First-principles data

r²SCAN gives O interstitial near the amorphous HfO₂/amorphous SiO₂ interface (0.3 Å deep in the amorphous HfO₂ measured from interface #2, number of bonds: 2 to O for charge +2 e, 1 to Hf and 1 to Si for charge -2 e) (remark: one site in one model; shallow levels aren't counted; includes a wider rearrangement of the stack; probably a metastable form; its depth differs with its charge) a stable charge state q at E_F = E_V (amorphous HfO₂) of 1 e and an equilibrium charge state at E_F = E_C in a-HfO₂ of -2 e.
TASK predicts that oxygen vacancy (V_O) close to the interface between amorphous HfO₂ and amorphous Al₂O₃ (d = 3.1 Å from interface 2 into a-Al₂O₃, local coordination 3 × Al) (remark: one site in one model; shallow levels aren't counted; the defect moves or rebonds away from this site; a lower structure may be missing) has a stable charge state q at E_F = E_V (amorphous HfO₂) of 2 e and an equilibrium charge state at E_F = E_C in a-HfO₂ of 0.00 e.